Crystal & Symmetry & System & Functional & Remark & Ionization energy [eV] \\
\hline
CdI2 & R-3m & sheet, 2 layers & PBE+D3 & - & 6.28 \\
orthorhombic CdO6Sn5 & Pmm2 & freestanding sheet, 1 layer & DFT-LDA & doubtful & 5.06 \\
BN & P-6m2 & sheet, 4 layers & DFT-LDA & doubtful & 6.17 \\
Sn5ZnO6 & Pm & sheet, 2 layers & PBE+D3(BJ) & doubtful & 4.32 \\
orthorhombic O5Ta2 & Cmmm & (010)-oriented surface, 13.0 Å film & SCAN & - & 5.90 \\
trigonal Hg2S2SeZn & P3m1 & (11-20)-oriented surface, 4.2 Å film & DFT-LDA & - & 5.96 \\
trigonal AsIn3P2 & P3m1 & (11-20)-oriented surface, 4.2 Å film & DFT (PBEsol) & - & 5.29 \\
In2TeSe & P63mc & sheet, 3 layers & r2SCAN meta-GGA & doubtful & 5.07 \\
tetragonal BS4V & I-4 & (100)-oriented surface, 5.1 Å film & HSE06 hybrid DFT & - & 6.42 \\
Mg3ZnO4 & P3m1 & (11-20) surface, 8.2 Å film & WC & - & 5.33 \\
orthorhombic GeSi & Pmma & (001)-oriented surface, 5.5 Å film, hydrogen-capped & HSEsol & - & 5.74 \\
alpha-Ge & - & (111)-oriented surface, 6.7 Å film, hydrogen-capped & DFT-LDA & - & 4.19 \\
monoclinic AlIn3N6Sc2 & C2/m & (010)-oriented surface, 9.5 Å film & DFT-LDA & - & 4.33 \\
monoclinic BiSbTe3 & P2/m & freestanding sheet, 2 layers & PBE+D3 & - & 4.80 \\
cristobalite-like GeSe2 & I-42d & (110)-oriented surface, 6.1 Å film & optB86b-vdW & - & 5.79 \\
monoclinic GeN4Si2 & P21/m & (010)-oriented surface, 5.9 Å film & r2SCAN meta-GGA & - & 6.45 \\